ZrGe5N8 (I-4) / DFT-r2SCAN / lattice constant a: 6.977 Å / c: 6.915 Å
NiAgIn₄ (P4/mmm) / DFT-r2SCAN / DOS within ~0.4 eV of E_F: 0.388 states/eV per atom
Ag₄Hg₂SeSI₄ (Cm) / DFT-HSE06 / hole effective mass (harmonic mean over directions): 2.061 m₀
niobium subcarbide (P3̄m1), (112̄0) slab, 6.2 Å film / optB88-vdW / theoretical bandgap energy: 0.0 eV [experimental value: bulk NbC0.5 (alloy, orthorhombic): band gap = 0 eV (a metal, no gap)]
Na₄TlI₅ (Immm), (001) slab, 11.5 Å film / r²SCAN+rVV10 / surface energy σ: 0.3 J/m2
ordered Sn₀.₅Ge₀.₄₃₇₅Si₀.₀₆₂₅ (P3m1) / DFT (LDA) (remark: doubtful) / DOS within ~0.4 eV of E_F: 0.145 states/eV per atom
TiIr₂Ga (P4/mmm), neutral Ga antisite on the Ti site (Ga(Ti)), 32-atom cell / DFT-r2SCAN / DOS within ~0.4 eV of E_F: 0.343 states/eV per atom
Hf₅N₂ (P1̄) / DFT-HSE06 / DOS within ~0.4 eV of E_F: 0.405 states/eV per atom
HfMn₂ (P6₃/mmc), (101̄0) slab, 4.2 Å film / DFT-PBEsol / DOS within ~0.2 eV of E_F: 1.274 states/eV per atom / spin polarisation near the Fermi level: 14.48 % / largest local magnetic moment (spin contribution): 3.156 Bohr magnetons
NbNi₄P₂ (P4₂/mnm), (001) slab, 5.3 Å film / DFT-r2SCAN / mean NN distance: 2.260 Å / slab thickness between the outermost nuclei: 3.681 Å / smallest interatomic separation: 2.181 Å
InAl3P3Sb (R3m), neutral Al vacancy (next to 1 P and 3 Sb), 32-atom cell / r²SCAN+rVV10 / largest local magnetic moment (spin contribution): 0.360 Bohr magnetons
HfPd (Cmcm), Pt substituting for Pd, 1 in 12 / DFT-PBEsol / DOS within ~0.4 eV of E_F: 0.691 states/eV per atom
CsKSiH₆ (F4̄3m), (110) slab, 5.7 Å film / PET-OMat-S (machine-learned potential) / surface energy σ: 0.1 J/m2
LMP (Cmcm), substitutional Fe on the Mn site (Fe(Mn)), 1 in 4 / DFT-PBEsol (remark: not the ground state) / lattice constant a: 5.590 Å / lattice parameter b: 8.326 Å / c: 6.159 Å / average bond length at the dopant site (6 nearest neighbors): 2.132 Å / atomic volume change ΔΩ/Ω_0: -1.030 %
Hf₅Bi₄ (I4/m), (001) slab, 3.8 Å film / DFT-r2SCAN / E_vac − E_F: 4.2 eV
Sc₄PtNi₂Au (R3̄m), (112̄0) slab, 11.4 Å film / DFT-r2SCAN / E_vac − E_F: 3.5 eV
PdZnF₆ (R3̄), (112̄0) slab, 10.0 Å film / WC / E_vac − E_CBM: 7.7 eV
LaInAl (P31m), neutral In antisite on the Al site (In(Al)) (next to 6 In and 3 La), 27-atom cell, from the pure elements / DFT-r2SCAN / formation energy: -0.1 eV
ordered Sn₀.₄Si₀.₂Ge₀.₄ (Cm), substitutional P on the Ge site (P(Ge)) (next to 1 Ge, 1 Si and 2 Sn), 25% P / DFT-r2SCAN / lattice constant a: 21.53 Å / lattice parameter b: 4.406 Å / c: 5.773 Å / average bond length at the dopant site (4 nearest neighbors): 2.474 Å / atomic volume change ΔΩ/Ω_0: -1.246 %
WRuNi2 (I-4m2) / DFT-r2SCAN / average volume per atom: 13 Å3/atom
Ta₄W₃ (I4/mmm), neutral W vacancy defect (Vac(W)) (next to 8 Ta), 35-atom cell / DFT-PBEsol / DOS within ~0.4 eV of E_F: 0.831 states/eV per atom
In5As2Sb3 (Imm2) / MACE-MPA-0 (machine-learned potential) / arithmetic mean of the Voigt and Reuss shear moduli: 17.82 GPa / aggregate Young's modulus Y (VRH): 47.04 GPa / polycrystalline Poisson's ratio ν (Hill average): 0.320 / hardness (Vickers, empirical estimate): 2.691 GPa / polycrystalline longitudinal sound velocity: 3.529 km s⁻¹ / v_t (polycrystal): 1.817 km s⁻¹
Mg₁₂AuIn₃ (P4/mmm), substitutional Pb on the In site (Pb(In)) (site 1 of 2), 1 in 6 / WC (remark: doubtful: it includes the strain energy of another functional's geometry) / energy of substitution: 0.1 eV
K₂Pb₂O₃ (I2₁3) / DFT (LDA) / theoretical largest eigenvalue gap in the neighborhood of the Fermi level: 1.539 eV / theoretical ε(lowest unoccupied) − ε(highest occupied): 1.539 eV